First-principles data

We ran PBE+D3(BJ) on a 2D slab of rhombohedral ordered GaSe₀.₅S₀.₅ [#160] (1 ML) and found that its cleavage energy is 0.30 J/m2. We ran PBE+D3(BJ) on a 2D slab of rhombohedral Bi1 C1 Ga1 S1 [#160] (N = 3 layers) and found that its cleavage energy is 0.42 J/m2.